## HfZrO4 (space group Pc), La on Hf's site next to N on O's site, an ordered alloy, in its lowest form at each charge
HSE06 hybrid DFT results
remark: not checked against measurements
relaxation volume (charge +2, Fermi level at the valence band top): 17.5 Å³
relaxation volume (charge +2, Fermi level at the conduction band bottom): 21.0 Å³
slope of the formation energy with tensile biaxial strain in the (001) plane (charge +2, Fermi level at the valence band top): -372 meV/%
slope of the formation energy with tensile strain under uniaxial stress along [100] (charge +2, Fermi level at the valence band top): -167 meV/%

## zinc-blende GaAs, nitrogen-gallium pair (N<sub>As</sub>–Ga<sub>As</sub>), lowest formation energy configuration for each q
HSE06 hybrid DFT results
relaxation volume (charge -1, Fermi level at the valence band top): -25.3 Å³
relaxation volume (charge -1, Fermi level at the conduction band bottom): -44.2 Å³
slope of the formation energy with tensile biaxial strain in the (001) plane (charge -1, Fermi level at the valence band top, minimum over orientations): 86 meV/%
slope of the formation energy with tensile biaxial strain in the (001) plane (charge -1, Fermi level at the valence band top, maximum over orientations): 153 meV/%
slope of the formation energy with tensile strain under uniaxial stress along [110] (charge -1, Fermi level at the valence band top, minimum over orientations): 37 meV/%
slope of the formation energy with tensile strain under uniaxial stress along [110] (charge -1, Fermi level at the valence band top, maximum over orientations): 76 meV/%

## α-Al<sub>2</sub>O<sub>3</sub> (space group R-3c, rhombohedral), vacancy-yttrium pair (V<sub>O</sub>–Y<sub>Al</sub>), lowest formation energy configuration for each q
HSE06 hybrid DFT results
remark: not checked against measurements
relaxation volume (charge 0): 9.4 Å³
slope of the formation energy with tensile biaxial strain in the (001) plane (charge 0): -332 meV/%
slope of the formation energy with tensile strain under uniaxial stress along [100] (charge 0, minimum over orientations): -122 meV/%
slope of the formation energy with tensile strain under uniaxial stress along [100] (charge 0, maximum over orientations): -111 meV/%

## alpha-quartz SiO2 (space group P3221), Al on Si's site next to Ga on Si's site, in its lowest form at each charge
DD-r2SCAN results
remark: the pair may not be bound; not checked against measurements
relaxation volume (charge -2, Fermi level at the valence band top): 16.1 Å³
relaxation volume (charge -2, Fermi level at the conduction band bottom): -25.3 Å³
slope of the formation energy with tensile biaxial strain in the (001) plane (charge -2, Fermi level at the valence band top): -82 meV/%
slope of the formation energy with tensile strain under uniaxial stress along [100] (charge -2, Fermi level at the valence band top, minimum over orientations): -49 meV/%
slope of the formation energy with tensile strain under uniaxial stress along [100] (charge -2, Fermi level at the valence band top, maximum over orientations): -24 meV/%

## wurtzite GaN, zinc-magnesium pair (Zn<sub>Ga</sub>–Mg<sub>Ga</sub>), lowest formation energy configuration for each q
DD-r2SCAN results
remark: the pair may not be bound; not checked against measurements
relaxation volume (charge -2, Fermi level at the valence band top): 5.6 Å³
relaxation volume (charge -2, Fermi level at the conduction band bottom): -6.4 Å³
slope of the formation energy with tensile biaxial strain in the (001) plane (charge -2, Fermi level at the valence band top): -71 meV/%
slope of the formation energy with tensile strain under uniaxial stress along [100] (charge -2, Fermi level at the valence band top, minimum over orientations): -25 meV/%
slope of the formation energy with tensile strain under uniaxial stress along [100] (charge -2, Fermi level at the valence band top, maximum over orientations): -23 meV/%

## 4H-SiC (space group P6<sub>3</sub>mc, hexagonal), scandium-oxygen pair (Sc<sub>Si</sub>–O<sub>C</sub>), lowest formation energy configuration for each q
DD-r2SCAN results
remark: not checked against measurements
relaxation volume (charge -1, Fermi level at the valence band top): 11.2 Å³
relaxation volume (charge -1, Fermi level at the conduction band bottom): 10.8 Å³
slope of the formation energy with tensile biaxial strain in the (001) plane (charge -1, Fermi level at the valence band top): -182 meV/%
slope of the formation energy with tensile strain under uniaxial stress along [100] (charge -1, Fermi level at the valence band top, minimum over orientations): -95 meV/%
slope of the formation energy with tensile strain under uniaxial stress along [100] (charge -1, Fermi level at the valence band top, maximum over orientations): -27 meV/%

## monoclinic HfO2 (space group P21/c), Zr on Hf's site next to interstitial Cu, in its lowest form at each charge
HSE06 hybrid DFT results
remark: not checked against measurements
relaxation volume (charge +2, Fermi level at the valence band top): 7.4 Å³
relaxation volume (charge +2, Fermi level at the conduction band bottom): 7.5 Å³

## cubic Y<sub>2</sub>O<sub>3</sub>, substitutional bismuth on the yttrium site, lowest formation energy configuration for each q
DD-r2SCAN results
remark: not checked against measurements
relaxation volume (charge +2, Fermi level at the valence band top): -3.5 Å³
relaxation volume (charge +2, Fermi level at the conduction band bottom): 5.8 Å³
slope of the formation energy with tensile biaxial strain in the (001) plane (charge +2, Fermi level at the valence band top): 34 meV/%
slope of the formation energy with tensile strain under uniaxial stress along [110] (charge +2, Fermi level at the valence band top, minimum over orientations): 5 meV/%
slope of the formation energy with tensile strain under uniaxial stress along [110] (charge +2, Fermi level at the valence band top, maximum over orientations): 23 meV/%

## beta-Ga2O3 (space group C2/m), Fe on Ga's site next to interstitial Li, in its lowest form at each charge
DD-r2SCAN results
remark: not checked against measurements
relaxation volume (charge 0): 9.7 Å³

## monoclinic ZrO<sub>2</sub>, oxygen-niobium pair (O<sub>i</sub>–Nb<sub>Zr</sub>), lowest formation energy configuration for each q
r2SCAN meta-GGA results
remark: not checked against measurements
relaxation volume (charge -2, Fermi level at the valence band top): 1.6 Å³
relaxation volume (charge -2, Fermi level at the conduction band bottom): 1.4 Å³

## diamond cubic Si, sulfur-indium pair (S<sub>Si</sub>–In<sub>Si</sub>), lowest formation energy configuration for each q
DD-r2SCAN results
relaxation volume (charge +1, Fermi level at the valence band top): 10.5 Å³
relaxation volume (charge +1, Fermi level at the conduction band bottom): 7.8 Å³
slope of the formation energy with tensile biaxial strain in the (001) plane (charge +1, Fermi level at the valence band top): -82 meV/%
slope of the formation energy with tensile strain under uniaxial stress along [110] (charge +1, Fermi level at the valence band top, minimum over orientations): -41 meV/%
slope of the formation energy with tensile strain under uniaxial stress along [110] (charge +1, Fermi level at the valence band top, maximum over orientations): -36 meV/%

## wurtzite AlN, silicon-lithium pair (Si<sub>Al</sub>–Li<sub>Al</sub>), lowest formation energy configuration for each q
HSE06 hybrid DFT results
remark: not checked against measurements
relaxation volume (charge 0): -0.5 Å³
slope of the formation energy with tensile biaxial strain in the (001) plane (charge 0): -45 meV/%
slope of the formation energy with tensile strain under uniaxial stress along [100] (charge 0, minimum over orientations): -27 meV/%
slope of the formation energy with tensile strain under uniaxial stress along [100] (charge 0, maximum over orientations): -10 meV/%

## NiSi (space group Pnma), B migration by the interstitial mechanism, at the highest saddle for diffusion within the (001) plane, B next to 2 Ni and 3 Si, host Si displaced off the lattice sites
r2SCAN meta-GGA results
remark: rough, from a coarse k-mesh
relaxation volume: 9.0 Å³